Simulation summary

Hg2SeS (P1) by HSE06+D3(BJ) (remark: doubtful: it includes the strain energy of another functional's geometry) => alloy formation enthalpy from the P3221 parent compounds HgSe and HgS 6.392 meV per atom
Hg6SeS5 (P1, #1) by DFT-r2SCAN (remark: doubtful: it includes the strain energy of another functional's geometry) => alloy formation enthalpy from the P3221 parent compounds HgSe and HgS 2.572 meV per atom